| Crystal | Symmetry | System | Theory | Mean O 1s core-electron binding energy (CEBE) neglecting final-state effects [eV] | Range of initial-state O 1s binding energies across sites [eV] |
|---|---|---|---|---|---|
| Sr16Hf15TeO48 | P1, No. 1 | element: O | r²SCAN, initial state alone | 527.74 | 0.67 |